crystal & symmetry & case & method & remark & result \\
\hline
Mg-doped zinc-blende ZnO (50% of cations replaced) & - & relaxed lattice parameters and positions (zero stress), one Zn24Mg24O48 SQS, no configurational averaging & HSE06 on r2SCAN+rVV10 geometries & not checked against measurements & ΔE vs. wurtzite (B4) 40.6 meV per formula unit \\
gaseous LuI⁻ & - & doublet, anion of: lutetium monoiodide & ωB97X-D3(BJ) & more diffuse functions might bind the anion more & zero-point vibrational energy (ZPVE) 0.010 eV; ωe 167 cm⁻¹ \\
mono-H-terminated Si(100)-(2×1) (one H bonded to each dimer atom) & - & etch step (*Si)2(*SiH)SiH + H2(g) → (*Si)2SiH2 + *SiH2 (H2 breaking the Si-Si dimer bond), simulation cell with a 1.18 nm² cross-section parallel to the surface & RPBE//r2SCAN+rVV10 & r2SCAN+rVV10 missed its lab check on barriers & activation energy from the adsorbed state 2.59 eV; ETS relative to the separated reactants 2.63 eV; backward reaction barrier 2.54 eV; overall barrier height, max(Ej − Ei) for state j after state i 2.63 eV \\
MoP & P-6m2 & free-standing 0.8 nm thick (0001) film, 5 atomic layers, both faces Mo-terminated, with 5.5 N atoms/nm² adsorbed in an ordered layer on the top face, 300 K, current along [11-20], by projection on atomic spheres & DFT-r2SCAN & - & relative contribution of adsorbed nitrogen to the ballistic conductance 1.2 %; relative contribution of atomic layer 1 from the top (molybdenum) to the ballistic conductance 27.5 %; relative contribution of atomic layer 2 from the top (phosphorus) to the ballistic conductance 1.1 %; relative contribution of atomic layer 3 from the top (molybdenum) to the ballistic conductance 35.9 %; relative contribution of atomic layer 4 from the top (phosphorus) to the ballistic conductance 1.1 %; relative contribution of atomic layer 5 from the top (molybdenum) to the ballistic conductance 33.2 % \\
TiCl4/Ge(100) adsorption system, bare p(2×2) substrate with buckled dimers & - & molecular adsorption, coverage 0.78 nm⁻² & HSE06-D3//r2SCAN+rVV10 & the same calculation in r2SCAN+rVV10 missed its lab check & Ead (negative values indicate attraction to the surface) -1.41 eV \\
magnesium- and hafnium-codoped wurtzite AlN, with 25% and 25% of cation sites occupied, respectively & - & relaxed lattice parameters and positions (zero stress), one Al24Mg12Hf12N48 SQS, no configurational averaging & DFT-PBEsol & - & piezoelectrically stiffened longitudinal sound velocity along the c axis 6.37 km/s \\
decomposition of surface-bound SiHCH3 to surface-bound SiCH3 and hydrogen adatom on Cu(111) & - & - & r2SCAN+rVV10//rev-vdW-DF2 & not checked against measurements & reaction energy relative to isolated adsorbed species, without coadsorbate interactions -0.11 eV \\
splitting of surface-bound Si3H8 into adsorbed SiH3SiHSiH3 and one hydrogen adatom on the silicon-terminated (111) face of C54-structure TiSi2 precovered with 8.8 extra silicon atoms per square nanometer & - & 1.36 nm² of surface per periodic cell & RPBE//rev-vdW-DF2 & - & reverse reaction barrier with respect to separately adsorbed products 1.53 eV; apparent activation barrier, referenced to the gas-phase reactant 1.24 eV \\
surface-hydroxylated m-HfO2(-111) (2.3 OH_t and 2.3 OH_br per nm²) & - & surface Hf atom (bonded to 6 O, and to O of the adsorbate; 1.6 Å below the adsorbate-free surface's top heavy atom; one of 3 alike) beside intact adsorbed Mo(CO)6, coverage = 0.76/nm2 & PBEsol ΔSCF on r2SCAN+rVV10 geometries & its lab check passed, but had no case like this; a bond of the surface opens; less sure for a transition metal in a compound & Hf 4f7/2 BE shift from the substrate signal 0.07 eV \\
a single Ru adatom on two layers of pseudomorphic Au on Ru(0001) & - & - & r2SCAN+rVV10 & this method missed its lab check on metal adatoms; the adatom is metastable, as it's lower once it enters or rearranges the surface; the added element's arrangement is assumed & Ead, free-atom reference (negative for exothermic adsorption) -3.238 eV \\
a-InGaZnO (In:Ga:Zn = 1:2:1) & - & Ga atom (with a share of the trapped electrons; neighbours O at 1.83, 1.90 and 1.91 Å; nearest metal In at 2.64 Å; 2.0 Å from the defect) at an O vacancy (charge 0; the missing O was bonded to 3 In and 1 Ga; nearest metals In at 1.3 Å, Ga at 2.0 Å, In at 2.4 Å, In at 2.5 Å and Zn at 3.1 Å) & DFT-r2SCAN & such values missed their lab check; a learned potential made the glass & ⁷¹Ga quadrupolar coupling constant C_Q 18.5 MHz; asymmetry parameter of the nuclear quadrupole interaction 0.41 \\
hydroxylated α-cristobalite SiO2(101) (single silanols, 4.9 OH/nm²) & - & Hf atom (in C8H21HfO4; bonded to 4 O, and to 2 O of the surface) of reacted Hf(OEt)4 (turned into C8H21HfO4 (with H from the slab, on O)), coverage = 0.61/nm2 & r2SCAN ΔSCF on r2SCAN+rVV10 geometries & its lab check passed, but had no case like this; its calibration, in a metal, may not carry over; other products may be lower; less sure for a transition metal in a compound & Hf 4f7/2 core-electron binding energy (CEBE) from the adsorbate-free substrate's vacuum level on a scale anchored to one measured line 21.39 eV \\
gaseous PClBr2 & - & name: dibromochlorophosphine & binary-encounter-Bethe (BEB) theory on Hartree-Fock orbitals with an ωB97M-V threshold & not checked against measurements & electron-impact ionisation rate coefficient for Maxwellian electrons at kT = 2 eV 3.4e-16 m³/s; electron-impact ionisation rate coefficient for Maxwellian electrons at kT = 3 eV 3e-15 m³/s; electron-impact ionisation rate coefficient for Maxwellian electrons at kT = 5 eV 2e-14 m³/s; electron-impact ionisation rate coefficient for Maxwellian electrons at kT = 10 eV 1e-13 m³/s \\
Cl at an interstitial site in amorphous In-Ga oxide (In:Ga = 3:1 at. ratio) & - & at a site where it rests at charge -1 as a chloride ion, with Cl bonded to In at 2.54 Å, In at 2.60 Å, Ga at 2.61 Å, In at 2.91 Å, In at 2.96 Å, Fermi level at the conduction band minimum, against ½Cl2 & DD-PBE0 & a learned potential made the glass; not checked against measurements; one site in one model & E_form, charge state -1 -0.28 eV \\
cubic diamond (carbon) & - & substitutional Au, q = -1, S = 2/2, without phonon–carrier scattering, n_def = 1×10²⁰ cm⁻³ & PBEsol (partly with r2SCAN force constants) + T-matrix and Boltzmann transport & the same calculation in r2SCAN missed its lab check on dopants that give free carriers; leaves out scattering by the defect's spin or reorientation; rough, as its spin state depends on the k-points & ⟨τph-def⁻¹⟩ at 4 THz (mass difference only) 39 ns⁻¹; ⟨τph-def⁻¹⟩ at 6 THz (mass difference only) 1500 ns⁻¹; ⟨τph-def⁻¹⟩ at 8 THz (mass difference only) 180 ns⁻¹; ⟨τph-def⁻¹⟩ at 12 THz (mass difference only) 69 ns⁻¹; ⟨τph-def⁻¹⟩ at 16 THz (mass difference only) 54 ns⁻¹; ⟨τph-def⁻¹⟩ at 24 THz (mass difference only) 80 ns⁻¹ \\
gaseous AsBr2 & - & name: arsenic dibromide & B2GP-PLYP-D3(BJ)//ωB97X-D3(BJ) & not checked against measurements; a ground state's spin is unsure & electron affinity (adiabatic) 1.84 eV; vertical electron detachment energy of the anion 1.93 eV \\